Within PBEsol+D3, wurtzite AlP (space group #186) (at a pressure of 0.5 GPa) is found to have a calculated E_g (direct) of 2.393 eV. In experiments on AlP (F-43m) at ambient pressure, the smallest direct gap is 3.6 eV (298 K, at zone centre). Cs3TeO3F3 (space group R3) was studied in r²SCAN, where its min. optical phonon freq. at Γ (imag. as negative) equals 32.03 cm-1, its orientationally averaged electronic relative permittivity ε_r,∞ equals 2.588, its directionally averaged long-wavelength refractive index equals 1.609 and its Δn (n_e − n_o) equals -0.014. Within PBEsol, Cd₂In₂O₅ (space group #160) is found to have a volume of 14.6 Å³/atom. Ag₃Te₄V (space group #215) ((110) biaxial strain, ε = -2%) was studied in rSCAN, where its calculated bandgap energy equals 0.54 eV.